First-principles data

Formula  Space group  System  Theory  Remark  Defect formation enthalpy ΔHf [eV]
ordered Cd0.5Zn0.5S0.25Se0.75  Pm, #6  neutral S self-interstitial, 32-atom supercell, referenced to the pure elements  optB88-vdW  doubtful: it includes the strain energy of another functional's geometry  1.2